r2SCAN gives C in bcc Mo at the Σ = 3 symmetric tilt boundary, GB plane (112), rotation axis [1-10] (A = 0.73 nm² per solute) (remark: not checked against measurements) a ΔE_FS, interstitial solute from bulk Mo to the cleaved surface, solute not relocated after cleavage (negative if bound) of -1.30 eV.